## Mo(110) (clean surface), surface Mo atom (bonded to 10 Mo, and to C of the adsorbate; level with the adsorbate-free surface's top heavy atom; one of 2 alike) beside the adsorbed product of the step Co(C5H5)(CO)* → Co(C5H5)* + CO* (earlier: CoCp(CO)2 dissociates at its bond to CO), adsorption density 0.89 nm⁻²
r²SCAN on r²SCAN+rVV10 geometries results
remark: the product may have lower forms
Mo Bader charge (ground state): 0.30 e
q<sub>Bader</sub>(Mo) with the core hole (hole charge included): -0.17 e